| crystal | symmetry | case | theory | remark | result |
|---|---|---|---|---|---|
| ZrSi2 | Cmcm | free-standing 1.83 nm thick (001) film, 10 atomic layers, 300 K, current along [1-10] | RPBE on rescaled r²SCAN geometries | not checked against measurements | ballistic conductance per width (Fermi level shifted by -0.2 eV) 6.21 G₀/nm; ballistic conductance per width (Fermi level shifted by -0.1 eV) 5.75 G₀/nm; ballistic conductance per width (Fermi level shifted by +0.1 eV) 2.54 G₀/nm; ballistic conductance per width (Fermi level shifted by +0.2 eV) 1.86 G₀/nm |
| Pt2Si | I4/mmm | free-standing 0.4 nm thick (001) film, 3 atomic layers, both faces Si-terminated, 300 K, current along [010] | DFT-r2SCAN | not checked against measurements | ballistic conductance per width (Fermi level shifted by -0.2 eV) 1.47 G₀/nm; ballistic conductance per width (Fermi level shifted by -0.1 eV) 1.52 G₀/nm; ballistic conductance per width (Fermi level shifted by +0.1 eV) 1.64 G₀/nm; ballistic conductance per width (Fermi level shifted by +0.2 eV) 1.68 G₀/nm |
| Mo3Si | Pm-3n | free-standing 0.74 nm thick (111) film, 11 atomic layers, both faces Si-terminated, 300 K, current along [1-21] | PBEsol on rescaled r²SCAN geometries | not checked against measurements | ballistic conductance per width (Fermi level shifted by -0.2 eV) 3.86 G₀/nm; ballistic conductance per width (Fermi level shifted by -0.1 eV) 3.00 G₀/nm; ballistic conductance per width (Fermi level shifted by +0.1 eV) 2.05 G₀/nm; ballistic conductance per width (Fermi level shifted by +0.2 eV) 2.07 G₀/nm |
| Ni2Al3 | P-3m1 | free-standing 0.8 nm thick (11-20) film, 4 atomic layers, 300 K, current along [1-100] | PBEsol on rescaled r²SCAN geometries | not checked against measurements | ballistic conductance per width (Fermi level shifted by -0.2 eV) 7.30 G₀/nm; ballistic conductance per width (Fermi level shifted by -0.1 eV) 6.79 G₀/nm; ballistic conductance per width (Fermi level shifted by +0.1 eV) 7.68 G₀/nm; ballistic conductance per width (Fermi level shifted by +0.2 eV) 7.48 G₀/nm |
| hexagonal Co | P6_3/mmc, No. 194 | free-standing 0.79 nm thick (0001) film, thickness: 4 atomic layers, top-side adsorbate: ordered H at 9.6 atoms/nm², temperature: 300 K, transport direction: [1-100] | r²SCAN on rescaled PBEsol geometries | not checked against measurements | ballistic conductance per width 9.18 G₀/nm; ballistic conductance per cross-sectional area 0.889 ×10¹⁵ S/m²; ratio to the bulk's ballistic conductance per area 0.864; ratio to the bulk's conductivity (at the same constant relaxation time) 0.870; share of the ballistic conductance in the majority spin channel 53 % |
| hexagonal Ti | P6_3/mmc, No. 194 | free-standing 3.01 nm thick (0001) film, at 300 K, for charge transport in the [1-100] direction in a slab of 13 atomic planes | PBEsol on rescaled r²SCAN geometries | not checked against measurements; functionals differ widely on its moments | ballistic conductance per width (Fermi level shifted by -0.2 eV) 25.4 G₀/nm; ballistic conductance per width (Fermi level shifted by -0.1 eV) 26.9 G₀/nm; ballistic conductance per width (Fermi level shifted by +0.1 eV) 32.1 G₀/nm; ballistic conductance per width (Fermi level shifted by +0.2 eV) 39.6 G₀/nm |
| cubic AuAl2 | Fm-3m, No. 225 | free-standing 0.21 nm thick (110) film, conduction along [1-10] at 300 K, thickness of 1 atomic plane | DFT-r2SCAN | not checked against measurements | ballistic conductance per width (Fermi level shifted by -0.2 eV) 3.89 G₀/nm; ballistic conductance per width (Fermi level shifted by -0.1 eV) 4.26 G₀/nm; ballistic conductance per width (Fermi level shifted by +0.1 eV) 4.76 G₀/nm; ballistic conductance per width (Fermi level shifted by +0.2 eV) 4.69 G₀/nm |
| cubic PtAl | P2_13, No. 198 | free-standing 4.88 nm thick (100) film, at 300 K, transport along the better-conducting in-plane <100> axis, 40 atomic layers thick, two Al/Pt surfaces each cut 0.92 Å above the adjacent Al/Pt layer | DFT-r2SCAN | not checked against measurements | ballistic conductance per width (Fermi level shifted by -0.2 eV) 18.9 G₀/nm; ballistic conductance per width (Fermi level shifted by -0.1 eV) 13.6 G₀/nm; ballistic conductance per width (Fermi level shifted by +0.1 eV) 10.2 G₀/nm; ballistic conductance per width (Fermi level shifted by +0.2 eV) 11.0 G₀/nm |